Simulation summary

According to DFT-PBEsol, a (001)-oriented Ba2VO4 surface (I4/mmm) (19.9 Å thick layer) has a surface energy of 0.4 J/m².